{"compound": "amorphous InGaZnO4 (cooled at 270 K/ps)", "system": "O atom (bonded to 1 Ga and 2 Zn; 1.99 Å from the defect) at an O vacancy holding two H (charge +2; as one H on metal and a hydroxyl; the missing O was bonded to 2 In, 1 Ga and 1 Zn; nearest metals Ga at 1.7 Å, Zn at 2.2 Å, In at 2.3 Å, In at 2.3 Å and In at 3.7 Å)", "method": "LAK on r2SCAN geometries", "remark": "such values missed their lab check; a learned potential made the glass", "electric quadrupole coupling constant C_Q of the O-17 nucleus [MHz]": 4.28}